{"compound": "Co3Ag", "space_group": "P-6m2", "system": "(11-20) slab, 3.9 Å thick film", "method": "HSE", "remark": "doubtful: it includes the strain energy of another functional's geometry", "surface formation energy [J m⁻²]": 1.18}
{"compound": "Zr5Ru", "space_group": "C2/m", "system": "(100) surface, 10.2 Å film", "method": "HSE", "remark": "doubtful: it includes the strain energy of another functional's geometry", "surface formation energy [J m⁻²]": 1.63}
{"compound": "BaNi2Ge", "space_group": "R-3m", "system": "(11-20) surface, 4.1 Å film", "method": "GGA-PBEsol", "surface formation energy [J m⁻²]": 1.10}
{"compound": "tetragonal FeSi2", "system": "(101) slab, 11.9 Å thick film", "method": "HSE", "remark": "doubtful: it includes the strain energy of another functional's geometry", "surface formation energy [J m⁻²]": 1.67}
{"compound": "BaGa3Al", "space_group": "I4mm", "system": "(100) slab, 11.4 Å thick film", "method": "r²SCAN", "surface formation energy [J m⁻²]": 0.78}
{"compound": "BaIn2Te4", "space_group": "P4/nbm", "system": "(101) surface, 10.9 Å film", "method": "r2SCAN+D4", "surface formation energy [J m⁻²]": 0.49}
{"compound": "Fr2RbSb", "space_group": "P63/mmc", "system": "(0001) surface, 12.0 Å film", "method": "r²SCAN", "surface formation energy [J m⁻²]": 0.12}
{"compound": "ZrTiNb2N4", "space_group": "P3m1", "system": "(11-20) slab, 6.0 Å thick film", "method": "GGA-PBEsol", "surface formation energy [J m⁻²]": 2.76}
{"compound": "Ir3Co", "space_group": "R-3m", "system": "(11-20) slab, 8.0 Å thick film", "method": "LDA", "remark": "doubtful: it includes the strain energy of another functional's geometry", "surface formation energy [J m⁻²]": 3.38}
{"compound": "Au3In4Sb2", "space_group": "Immm", "system": "(010) slab, 9.4 Å thick film", "method": "HISS", "remark": "doubtful: it includes the strain energy of another functional's geometry", "surface formation energy [J m⁻²]": 0.46}
{"compound": "BaSr8Ca4", "space_group": "I4/m", "system": "(100) slab, 22.1 Å thick film", "method": "r²SCAN", "surface formation energy [J m⁻²]": 0.45}
{"compound": "NiAu4Sn10", "space_group": "R-3m", "system": "(0001) surface, 19.9 Å film", "method": "r²SCAN", "surface formation energy [J m⁻²]": 0.33}
{"compound": "NbCu2", "space_group": "P6/mmm", "system": "(11-20) slab, 10.6 Å thick film", "method": "HSE", "remark": "doubtful: it includes the strain energy of another functional's geometry", "surface formation energy [J m⁻²]": 2.26}
{"compound": "PtNiF2", "space_group": "R-3m", "system": "(11-20) surface, 4.2 Å film", "method": "GGA-PBEsol", "surface formation energy [J m⁻²]": 0.98}
{"compound": "Pb3SnSe2Te2", "space_group": "Cm", "system": "(010) slab, 11.0 Å thick film", "method": "HSE", "surface formation energy [J m⁻²]": 0.30}
{"compound": "AuCu2Zn", "space_group": "I4/mmm", "system": "(100) slab, 3.8 Å thick film", "method": "GGA-PBEsol", "surface formation energy [J m⁻²]": 1.47}
{"compound": "TeSe", "space_group": "P212121", "system": "(010) slab, 9.9 Å thick film", "method": "HSE", "remark": "doubtful: it includes the strain energy of another functional's geometry", "surface formation energy [J m⁻²]": 0.11}
{"compound": "AgCuZn2", "space_group": "I-4m2", "system": "(100) slab, 3.7 Å thick film", "method": "r²SCAN", "surface formation energy [J m⁻²]": 1.21}
{"compound": "KTlCl2", "space_group": "R3m", "system": "(11-20) slab, 6.5 Å thick film", "method": "HSE", "surface formation energy [J m⁻²]": 0.16}
{"compound": "FeNb2O6", "space_group": "C2/m", "system": "(001) slab, 11.9 Å thick film", "method": "GGA-PBEsol", "surface formation energy [J m⁻²]": 0.98}
{"compound": "ScTi3In3", "space_group": "P63/m", "system": "(10-10) slab, 14.2 Å thick film", "method": "GGA-PBEsol", "surface formation energy [J m⁻²]": 1.85}
{"compound": "MoCuAl4", "space_group": "P4/mmm", "system": "(101) slab, 16.9 Å thick film", "method": "r²SCAN", "surface formation energy [J m⁻²]": 1.42}
{"compound": "LaFeO3", "space_group": "R-3c", "system": "(11-20) slab, 5.4 Å thick film", "method": "r²SCAN", "remark": "doubtful: it includes the strain energy of another functional's geometry", "surface formation energy [J m⁻²]": 0.86}
{"compound": "Nb2WMoC4", "space_group": "P3m1", "system": "(11-20) slab, 5.9 Å thick film", "method": "PET-OMat-S (machine-learned potential)", "surface formation energy [J m⁻²]": 2.87}